First-principles data

Ge3Si13 [P1], interstitial O / r2SCAN meta-GGA / ΔV_rel(O_i): 12.7 Å^3 / Δμ_tot of the cell upon incorporation of a single O atom: 0.00 Bohr magnetons
trigonal Cs3LaV2O8 [No. 164], (0001) face / r2SCAN meta-GGA / IP: 5.63 eV
CrB-type YSi [No. 63], N interstitial (N_i) / r2SCAN meta-GGA / Δμ_tot of the cell upon incorporation of a single N atom: 0.00 Bohr magnetons
calcite-type MgCO3 / DD-r²SCANH / theoretical bandgap: 9.73 eV
monoclinic Ti24Mo8C24N [No. 6], treated as non-magnetic / r2SCAN meta-GGA / density: 5.82 g/cm3 / E_coh per atom: 6.85 eV per atom / density of states at the Fermi level: 0.368 per eV per atom
wakefieldite (YVO4) / the study of doping limits (r²SCAN, against HSE06's band edges) / depth of the n-type pinning level below the bottom of the conduction band: -0.96 eV / E_pin(p-type) − E_VBM: 0.93 eV
tetragonal CaNiC [No. 131] / r2SCAN meta-GGA / net spin moment: 0.00 Bohr magnetons per atom
Ba5Ge2N6 [C2/c] / DD-r²SCANH with spin-orbit coupling / excess of the smallest direct bandgap over the fundamental bandgap at the DD-r2SCANH level: 0.02 eV
SmNiSi2 [Cmcm] / r2SCAN meta-GGA / shear modulus: 74 GPa / modulus of elasticity: 187 GPa
MgZrO3 [R3c], (11-20) surface / r²SCAN+rVV10 / electron affinity χ from a semilocal functional: 2.15 eV / ionization energy (IE) calculated with a semilocal XC functional: 7.46 eV
rhombohedral LaHBrF [No. 166] / HSE06 hybrid DFT / formation energy from the elements: -2.44 eV per atom
triclinic Sr16Mn7RhMo8O48 [No. 1] / r²SCAN+U / atomic volume: 12.8 Å³ per atom
hexagonal YMgAu [No. 189], neutral Mg vacancy defect (VMg) / r2SCAN meta-GGA / net moment change per monovacancy (ΔM_vac): 0.00 Bohr magnetons
Ti2FeRu3Rh2B2 [P2/m] / r2SCAN meta-GGA / formation energy from the elements: -0.60 eV per atom
monoclinic NaRuOBr4 [No. 12] / r²SCAN+rVV10 / energy barrier for interlayer sliding: 4.92 meV Å⁻² / barrier height for layer gliding (at the higher-barrier gap where there are two): 4.92 meV Å⁻²
tetragonal RbCuO [No. 139] / HSE06 hybrid DFT / theoretical E_g (direct): 2.69 eV / theoretical E_g (with SOC): 2.67 eV / density: 4.09 g/cm3 / energy relative to the most stable decomposition products: -57 meV atom⁻¹
orthorhombic CsGdSiS4 [No. 19] / r2SCAN meta-GGA / density: 3.84 g/cm3 / energy relative to the most stable decomposition products: -50 meV atom⁻¹ / E_coh per atom: 4.69 eV per atom [experiment: CsGdSiS4 (orthorhombic): density 3.922 g/cm³ (X-ray density)]
orthorhombic LaCu5Si3 [No. 62] / r2SCAN meta-GGA / formation energy from the elements: -0.32 eV per atom
orthorhombic SrAg2GeS4 [No. 23] / r²SCAN+rVV10 / density: 4.73 g/cm3 / energy relative to the most stable decomposition products: -23 meV atom⁻¹ / E_coh per atom: 3.97 eV per atom [experiment: SrAg2GeS4 (tetragonal, I-42m): density 4.688 g/cm³ (calculated from X-ray cell)]
Zr2CuAl5 [P4/mmm] / r2SCAN meta-GGA / atomic volume: 16.6 Å³ per atom
monoclinic TlLaP2S6 [No. 14] / r²SCAN+U ΔSCF / Stokes shift of Ce(III) luminescence: 0.48 eV
orthorhombic Hf4C3O [No. 65] / r2SCAN meta-GGA / density: 12.96 g/cm3 / energy relative to the most stable decomposition products: 24 meV atom⁻¹ / density of states at the Fermi level: 0.20 per eV per atom
monoclinic Bi14Mo5O36 [No. 5], neutral O vacancy defect (VO), in the oxygen-rich limit / r2SCAN meta-GGA / E_form: 3.37 eV
hexagonal GaTe [P63/mmc] / r²SCAN+rVV10 / equilibrium crystal shape (ECS) elongation: 1 / equilibrium crystal shape (ECS) flatness: 4.68 / fraction of the Wulff shape covered by the predominant {hkl} family: 70 % / ⟨γ⟩_Wulff: 0.28 J/m2 / formation energy of a 5-nanometer particle: -0.315 eV per atom / Wulff crystal sphericity: 0.64